DFT-r2SCAN run on Na5TaO5 (C2/c) finished: volumetric mass density = 4.09 g cm⁻³, energy above the convex hull of competing phases = -1 meV atom⁻¹, E_coh = 4.71 eV/atom
vdW-DF-cx run on LiNbTeO6 (P3) finished: volumetric mass density = 4.82 g cm⁻³
rev-vdW-DF2 run on PbBrCl (Pnma) finished: volumetric mass density = 6.50 g cm⁻³, energy above the convex hull of competing phases = -15 meV atom⁻¹
r²SCAN+rVV10 run on InBi4F (P-3m1) finished: volumetric mass density = 8.61 g cm⁻³, energy above the convex hull of competing phases = 79 meV atom⁻¹, E_coh = 2.85 eV/atom, DOS(E_F) = 0.08 per eV per atom
DFT-r2SCAN run on α-PbBiVO5 finished: volumetric mass density = 7.03 g cm⁻³, energy above the convex hull of competing phases = -10 meV atom⁻¹, E_coh = 4.94 eV/atom
r²SCAN+rVV10 run on RaAuH2 (I4/mcm) finished: volumetric mass density = 9.54 g cm⁻³, energy above the convex hull of competing phases = 53 meV atom⁻¹, E_coh = 2.96 eV/atom, DOS(E_F) = 0.29 per eV per atom
optB86b-vdW run on Ta3SbS4Cl2 (C2/m) finished: volumetric mass density = 6.95 g cm⁻³, energy above the convex hull of competing phases = 42 meV atom⁻¹, DOS(E_F) = 0.03 per eV per atom
DFT (LDA) run on PbCd5Ti7O20 (P1) finished: volumetric mass density = 6.62 g cm⁻³
r²SCAN+rVV10 run on KAg2PS4 (I-42m) finished: volumetric mass density = 3.89 g cm⁻³, energy above the convex hull of competing phases = -27 meV atom⁻¹, E_coh = 3.48 eV/atom
r²SCAN+rVV10 run on KAu3S2 (P-3m1) finished: volumetric mass density = 7.55 g cm⁻³, energy above the convex hull of competing phases = 27 meV atom⁻¹, E_coh = 3.52 eV/atom
r²SCAN+rVV10 run on RbSrI3 (R-3) finished: volumetric mass density = 3.70 g cm⁻³, E_coh = 3.26 eV/atom
r²SCAN+rVV10 run on LaSbTe (I4/mmm) finished: volumetric mass density = 6.92 g cm⁻³, energy above the convex hull of competing phases = 15 meV atom⁻¹, E_coh = 4.66 eV/atom, DOS(E_F) = 0.20 per eV per atom
r²SCAN+U run on 3R-CuFeO2 finished: volumetric mass density = 5.50 g cm⁻³, energy above the convex hull of competing phases = 8 meV atom⁻¹; vs expt.: density = 5.52 g/cm³ (delafossite, synthetic)
DFT-r2SCAN run on BaCuInSe3 (Cmcm) finished: volumetric mass density = 6.10 g cm⁻³, energy above the convex hull of competing phases = 65 meV atom⁻¹, E_coh = 3.77 eV/atom
DFT-r2SCAN run on LaRhP (P63/mmc) finished: volumetric mass density = 7.33 g cm⁻³, energy above the convex hull of competing phases = 21 meV atom⁻¹, E_coh = 5.63 eV/atom, DOS(E_F) = 0.79 per eV per atom
DFT-r2SCAN run on LiTcAs (P4/nmm) finished: volumetric mass density = 6.02 g cm⁻³, E_coh = 4.03 eV/atom, DOS(E_F) = 0.416 per eV per atom
DFT-r2SCAN run on Ir2Pt (P-3m1) finished: volumetric mass density = 22.03 g cm⁻³, energy above the convex hull of competing phases = 20 meV atom⁻¹, E_coh = 6.62 eV/atom, DOS(E_F) = 1.13 per eV per atom
r²SCAN+rVV10 run on Ba2BiInS5 (Cmc21) finished: volumetric mass density = 5.15 g cm⁻³, energy above the convex hull of competing phases = -21 meV atom⁻¹, E_coh = 4.30 eV/atom; vs expt.: density = 5.118 g/cm³ (single crystal, 293 K, X-ray density, single-crystal X-ray diffraction)
r²SCAN+rVV10 run on Hf5CSb3 (P63/mcm) finished: volumetric mass density = 12.31 g cm⁻³, energy above the convex hull of competing phases = 44 meV atom⁻¹, E_coh = 6.21 eV/atom, DOS(E_F) = 0.67 per eV per atom
r²SCAN+rVV10 run on Na3AgSn (P-6m2) finished: volumetric mass density = 3.41 g cm⁻³, E_coh = 2.07 eV/atom, DOS(E_F) = 0.348 per eV per atom
DFT-PBE run on CsCdAs (P213) finished: volumetric mass density = 5.00 g cm⁻³, energy above the convex hull of competing phases = 44 meV atom⁻¹, E_coh = 1.85 eV/atom
DFT-r2SCAN run on KSbTeO6 (P312) finished: volumetric mass density = 4.47 g cm⁻³, energy above the convex hull of competing phases = -77 meV atom⁻¹, E_coh = 4.02 eV/atom
DFT-r2SCAN run on K2Al2Sb2O7 (P-3m1) finished: volumetric mass density = 3.64 g cm⁻³, energy above the convex hull of competing phases = -44 meV atom⁻¹, E_coh = 4.94 eV/atom
r²SCAN+rVV10 run on CsPO3 (Pnma) finished: volumetric mass density = 3.71 g cm⁻³, energy above the convex hull of competing phases = 19 meV atom⁻¹, E_coh = 5.05 eV/atom
r²SCAN+rVV10 run on K2AuScI6 (P4/mmm) finished: volumetric mass density = 4.53 g cm⁻³, energy above the convex hull of competing phases = 152 meV atom⁻¹, E_coh = 2.97 eV/atom
DFT-r2SCAN run on RbPN2 (I-42d) finished: volumetric mass density = 4.58 g cm⁻³, energy above the convex hull of competing phases = 27 meV atom⁻¹, E_coh = 4.06 eV/atom
r²SCAN+rVV10 run on YBiN2 (R-3m) finished: volumetric mass density = 8.68 g cm⁻³, E_coh = 4.77 eV/atom
DFT (LDA) run on NaAlSiS4 (I-4) finished: volumetric mass density = 2.32 g cm⁻³
DFT-r2SCAN run on HoPd2Tl (Fm-3m) finished: volumetric mass density = 12.46 g cm⁻³, energy above the convex hull of competing phases = 32 meV atom⁻¹, DOS(E_F) = 0.47 per eV per atom
DFT-r2SCAN run on MnCoNiGe (F-43m) finished: volumetric mass density = 8.43 g cm⁻³, E_coh = 4.41 eV/atom, DOS(E_F) = 0.25 per eV per atom
r²SCAN+U run on Ca2CoPaO6 (R-3) finished: volumetric mass density = 6.22 g cm⁻³, energy above the convex hull of competing phases = 108 meV atom⁻¹
DFT-r2SCAN run on Mo3BeC4 (R-3m) finished: volumetric mass density = 7.45 g cm⁻³, energy above the convex hull of competing phases = 137 meV atom⁻¹, E_coh = 6.42 eV/atom, DOS(E_F) = 0.37 per eV per atom